Computed values

At the DFT-PBEsol level, the polar Pca2₁ phase of ZrO2 with 12.5 cat.% Y and 12.5 cat.% Nb (stress-free, one quasi-random Zr24Y4Nb4O64 cell, single domain, axis 1 the long one and 3 along the polarization as counted from fluorite) (remark: not checked against measurements) shows a stiffness coefficient C44 of 76 GPa, a stiffness coefficient C55 of 74 GPa and a stiffness coefficient C66 of 111 GPa. At the PBE0-D3(BJ)/SMD//B3LYP-D4 level, Al-Sb bond breaking by HBr(aq) in AlSb modeled as an Al(OH)2(H2O)-SbH2 cluster (3 further explicit waters, etchant at 1 mol/L, its parts already together, a path on which the metal first binds the new group) (remark: this method missed its lab check; includes the metal's uptake of water; the metal may hold too few waters) shows a ΔG(separated reactants → product complex) at 25 °C of -67.8 kJ mol⁻¹. According to ωB97M-V/SMD//B3LYP-D4, the InCl2(H2O)-PH2 + H2O2 reaction in water (In–P bond oxidation, cluster model of InP) (3 further explicit waters, etchant at 1 mol/L, an alternative to the lowest path found, multistep oxidation) (remark: this method missed its lab check; probably too high, as this functional overestimates saddles with a long O-O bond; the metal has fewer neighbors than in many solids, so may react far more easily than its film; the metal may hold too few waters; ωB97M-V's barriers on metals are below measured ones) has a Gibbs energy of activation at 25 °C taken as the largest increase from the reactants or any preceding minimum of 117.5 kJ mol⁻¹. At the RPBE//r²SCAN+rVV10 level, the ligand transfer F* + Hhfac → hfac* + HF, which hands hfac to the added Hf atom (originally bonded to 6 F) on HfF4(100) + 1 HfF4 unit (1.52 nm² cell) (remark: r2SCAN+rVV10 missed its lab check on barriers; a lower path may exist; the product has a lower form) shows an overall barrier height with desorption, max(E_j − E_i) for state j after state i of 1.21 eV. According to LAK with a full core hole on r²SCAN geometries, an O atom (neighbours Ga at 1.86 Å (which has 4 O), Ga at 1.94 Å (4 O), Zn at 2.17 Å (5 O), In at 2.20 Å (5 O)) in amorphous In-Ga-Zn oxide (In:Ga:Zn = 1:3:2) (defect-free, quenched sample 2, 1 eV broadening, energy scale calibrated to ZnO's measured peak) (remark: such values missed their lab check; a learned potential made the glass) has an E_onset (O K-edge, σ = 0.25 Mb) of 532.84 eV, an absorption-weighted mean photon energy ⟨E⟩ at the O K edge from 528 to 548 eV of 538.71 eV, an O K-edge XAS peak position (1st of 2 peaks) of 534.6 eV and an O K-edge NEXAFS peak energy (2nd peak out of 2) of 537.6 eV. At the optB88-vdW//rev-vdW-DF2 level, the elementary step CHNH* + * → HCN* + H* on RuAl(100) with Al termination (remark: the same calculation in rev-vdW-DF2 missed its lab check; a much lower path may exist) shows a transition-state energy relative to the adsorbed reactant of 1.81 eV. At the r²SCAN+rVV10 level, a Pca2_1 HfO2 (011) slab in vacuum (8 cation layers) (polar axis c, with 1 NH3 taken up on each face per 37 Å² cell) (remark: not checked against measurements; it may have no barrier to the lower form; only metastable) shows a cation Bader charge averaged over cation layer 7 (layer 1 at the positive polar face) of 2.65 e and a cation Bader charge averaged over cation layer 8 (layer 1 at the positive polar face) of 2.62 e. According to HISS, oxygen vacancy with 2 incorporated hydrogen atoms near the interface of amorphous Al2O3 on amorphous InGaZn4O7 (0.2 Å into the amorphous Al2O3 from interface 1) (remark: one site in one model; a nearby site is lower; a lower state of another sort isn't counted; a lower structure may be missing; the passivant doesn't stay bonded at the defect; not checked against measurements) has a total energy gain from adding 2 free H atoms, with the Fermi level at the top of the valence band of amorphous InGaZn4O7 of 9.64 eV and a binding energy against dissociation into 2 free H atoms (positive = bound), at E_F = E_V + E_g/2 of amorphous InGaZn4O7 of 6.25 eV. According to rev-vdW-DF2//r²SCAN+rVV10, the reaction [C4H7O]* + MoCl5 → Cl* + [C4H7O]MoCl4* at a full inhibitor layer of butanal (bound by butanal → C4H7O* + ½ H2; 5.9 per nm²), less one molecule per cell, on bare Mo(110) surface (1.54 nm² cell) (remark: not checked against measurements; from a constrained structure, not a true saddle; the top may be a constrained point on the way into the layer) has a TS energy relative to separated reactants of -0.99 eV. At the BEEF-vdW on rescaled rev-vdW-DF2 geometries level, Ta in place of one Si atom 3.1 Å below the Ni-terminated δ-Ni2Si(100) surface (axes b < a < c) (remark: the same calculation in rev-vdW-DF2 missed its lab check on pure metals; reference state: metastable, as a structure with a displaced host atom lies lower) shows a solute segregation energy (zero at the corresponding site 3.5 Å deep, negative where this site is more stable) of -0.06 eV. According to optB88-vdW//PBE0-D3(BJ), the gas-phase reaction Al(C2H5)I2 → AlI2 + C2H5 (remark: not checked against measurements) has a ΔH_rxn at 298 K of 285.0 kJ mol⁻¹. At the DFT (LDA) level, anatase TiO2 with 1 Sn for Ti in 8 formula units ((101) film at 0% biaxial strain, space group P-42m, the ideal anatase cell's axes, single domain at 0 K and fixed strain) (remark: the same calculation in r2SCAN+rVV10 missed its lab check; r2SCAN+rVV10 missed a lab check of how strain shifts anatase's soft mode) shows a polarisation response to a 1 MV/cm field normal to the film, in the more polarisable sense of 3.97 μC/cm2 and a volumetric energy storage density (ESD) at 1 MV/cm across the film thickness in the softer bias polarity of 1.97 J/cm³. According to rev-vdW-DF2, SiCl3I adsorbed on Si-terminated C54-TiSi2(111) (remark: this method missed its lab check on binding energies) has a Gibbs free energy change on adsorption (harmonic) at 200 °C and 10 Pa of 0.82 eV, a Gibbs free energy change on adsorption (harmonic) at 300 °C and 10 Pa of 1.07 eV and a Gibbs free energy change on adsorption (harmonic) at 400 °C and 10 Pa of 1.32 eV. According to scalar-relativistic r²SCAN, an isolated pair of neutral Ar and Sr atoms (lowest electronic state found) has an E_HOMO at R = 2 Å of -3.09 eV, an E_HOMO at R = 2.2 Å of -3.11 eV, an E_HOMO at R = 2.4 Å of -3.14 eV, an E_HOMO at R = 2.6 Å of -3.17 eV, an E_HOMO at R = 2.8 Å of -3.22 eV and an E_HOMO at R = 3 Å of -3.27 eV. According to r²SCAN molecular dynamics, one impact of a neutral 25 eV He atom on bare W(100) surface (incident along the normal, on a line that passes 1.18 Å from W at the top and 1.37 Å from W 1.5 Å below the top, slab at 0 K) (remark: not checked against measurements; one trajectory, not a mean) has a number of target bonds broken and not re-formed of 0.00. At the rev-vdW-DF2 level, one Cu-for-Si substitution 1.4 Å deep in NiSi2(111) with Si termination shows a height of the copper atom over the uppermost atoms of the pristine surface of -1.54 Å, a displacement Δr of Cu from its nominal lattice site of 0.10 Å, a minimum Cu–Ni interatomic distance of 2.44 Å, a minimum Cu–Si interatomic distance of 2.56 Å, a Bader effective charge of Cu of 0.01 e and a maximum relaxation distance of any host atom of 0.17 Å.